{"compound": "Zn2SeTe", "space_group": "No. 156", "system": "(11-20) in-plane biaxial strain of -1.5%", "method": "PBEsol+U", "volume per atom [Å³/atom]": 24.0}
{"compound": "calcite-type ScBO3", "space_group": "No. 167", "method": "DFT (PBE)", "lowest zone-center optical phonon frequency (negative if imaginary) [1/cm]": 182.8, "mean electronic dielectric constant ε_∞": 3.907, "polarization-averaged long-wavelength refractive index": 1.977, "n_e − n_o": -0.095, "measured": "refractive index 1.78 (calcite type, along c)"}
{"compound": "ilmenite-type NaBiO3", "method": "DFT-LDA", "remark": "doubtful: it includes the strain energy of another functional's geometry", "formation energy from the elements [eV per atom]": -1.42}
{"compound": "2H-GaAs", "system": "sheared by +6.75% between the [11-20] and [1-100] axes", "method": "GFN1-xTB (tight binding)", "strain energy E_s [meV/atom]": 10.38, "τ [GPa]": 2.053}